Calculated properties

BaCdAsF [P4/nmm, no. 129] by r²SCAN => calculated direct band gap 1.306 eV
Ba₂CaSe₃ [P-3m1, no. 164] by r²SCAN0 => calculated direct band gap 4.159 eV
ordered Ga₀.₇₅Al₀.₂₅P₀.₅As₀.₅ [Fmm2, no. 42], (100) biaxial strain, ε = +1% by DD-r²SCANH => calculated direct band gap 2.091 eV
CuAgCrO4 [I-4] by GGA-PBEsol => calculated direct band gap 0.362 eV
LiICl2 [P63/mmc] by N12-SX => calculated direct band gap 2.148 eV, directionally averaged hole effective mass (harmonic mean) 0.959 m0, median optical transition energy E_med 9.192 eV
Ti₂FePdSb₂ [I-42d, no. 122], under 10 GPa by HSE => calculated direct band gap 1.442 eV
Cu₃AgCd₂Si₂Se₈ [C2, no. 5] by OFR2 => calculated direct band gap 0.409 eV
Sc₂In₂Al₃N₇ [Cm, no. 8], uniaxial [010] strain of -2.4% by HSE => calculated direct band gap 3.505 eV
NaMnPO₅ [P-1, no. 2], under +1.5% shear between [001] and [010] by HSE => calculated direct band gap 2.426 eV, highest spin magnetic moment among all atomic sites 2.748 Bohr magnetons
ordered GeSe₀.₇₅Te₀.₂₅ [Pm, no. 6], uniaxial [010] strain of -0.8% by rSCAN => calculated direct band gap 0.991 eV
Al₆Se₅S [P3m1, no. 156], under 1 GPa by r²SCAN+D4 => calculated direct band gap 2.724 eV
C₈H₁₂P₄ [P-1, no. 2] by vdW-DF3-opt2 => calculated direct band gap 2.051 eV